Calculated properties

HfGeO4 (space group P-4m2) / GGA-PBEsol (remark: doubtful) / lowest zone-center optical phonon frequency (negative if imaginary) -89.94 cm-1 / average electronic part of the relative permittivity 5.798 / polarization-averaged long-wavelength refractive index 2.408
Ti3VGe4Si4 (space group Imm2) / MACE-MPA-0 (machine-learned potential) / Hill-averaged shear modulus GH 55.14 GPa / VRH-averaged elastic modulus E 141.4 GPa / Poisson's ratio (Voigt–Reuss–Hill average) 0.282 / polycrystalline longitudinal sound velocity 5.701 km/s / transverse acoustic velocity vT in polycrystalline form 3.141 km/s / Debye temperature ΘD from the average sound velocity 424.6 K